According to DFT-r2SCAN, off-center Cl on Zr's site in Zr4Al3 (P6/mmm) (the 2d Zr site) has a relaxation volume in a 189-site supercell of 4.9 Å^3, a nearest defect atom–Zr distance of 2.56 angstrom and a displacement of the Cl defect atom from its site center of 1.05 angstrom.
At the harmonic transition-state theory on RPBE//rev-vdW-DF2 level, bond scission in Ta(CH₃)(NH₃)Cl₂* to give Ta(NH₃)Cl₂* and CH₃* on the N-terminated ε-TaN(10-11) slab shows a log10 k_fwd (s⁻¹) at 200 °C of 9.9, a log10 k_fwd (s⁻¹) at 300 °C of 10.6, a log10 k_fwd (s⁻¹) at 400 °C of 11.1 and a log10 of the reverse rate constant in s⁻¹ at 300 °C, per site at unit coverages of 2.8.
At the DFT-HSE06 level, Mo in an interstitial position in monoclinic HfO₂ (net spin 0 μB at charge 0 and 1 μB at charge -1, in a metastable form at charge 0) shows a ΔQ in the one-dimensional configuration coordinate diagram (0/-1) of 5.73 amu^½ Å and a largest atomic displacement between the 0 and -1 charge states of 0.43 angstrom.
At the ωB97M-V//ωB97X-D3(BJ) level, gas-phase negative ion formation via e⁻ + SF₄Br → SF₄⁻ + Br (remark: not checked against measurements; a species has a lower, rearranged form; the neutral has a lower form) shows a 0 K thermochemical limit for the reaction of -2.37 eV.